Computed values

Be interface diffusion at the Rh(111) ∥ α-quartz SiO2(0001) CSL interface (O-terminated), 13:4 coincidence cell, rotation angle 13.9°, SiO2 strained by -1.5% and -1.5% by r2SCAN (remark: this method missed its lab check; an idealized interface) → activation energy for migration of the Be interstitial or interstitialcy along [-101] 1.48 eV, activation energy for migration of the Be interstitial or interstitialcy along [1-21] 1.48 eV